DFT results

amorphous Al2O3 with 7.2 OH per nm², reaction GaCl3 → GaCl2* + Cl* at a full inhibitor layer of aniline (bound by aniline + OH* → C6H6N* + H2O; 4.5 per nm²), less one molecule per cell,, 1.11 nm² cell; rev-vdW-DF2//r2SCAN+rVV10 (remark: not checked against measurements; one patch of a glass that a learned potential made; the slab has a lower form; the top may be a constrained point on the way into the layer); transition-state energy (relative to the separated reactants) -0.77 eV; shift of the transition-state energy by the inhibitor (inhibited less uninhibited surface, each at its best site) 0.70 eV